GaAlNP (space group P3m1), (11-20) surface, 7.0 Å film | DFT-r2SCAN (remark: doubtful: it includes the strain energy of another functional's geometry) | γ_surf 0.53 J/m^2